{"compound": "CrGaS2Br2", "space_group": "#25", "system": "isolated sheet, 1-layer-thick film", "method": "DFT-PBEsol", "ionization potential [eV]": 5.83}
{"compound": "ordered In0.4Ga0.2Al0.4P(11-20)", "space_group": "#160", "system": "4.0 Å thin film", "method": "DFT-PBEsol", "ionization potential [eV]": 5.71}
{"compound": "PbSnTe2", "space_group": "P4/mmm", "system": "(110) surface, 6.4 Å film", "method": "DFT-HSE06", "ionization potential [eV]": 4.48}
{"compound": "Na2MnCl4", "space_group": "Pbam", "system": "(010) surface, 17.6 Å film", "method": "DFT-PBEsol", "ionization potential [eV]": 5.17}